Computed values

compound & case & functional & shortest K-H distance [Å] \\
\hline
one K atom adsorbed on free-standing monolayer h-BN with a six-atom (one-ring) hole whose 6 rim atoms are each capped by one H & at its landing site & r2SCAN+rVV10 & 3.07 \\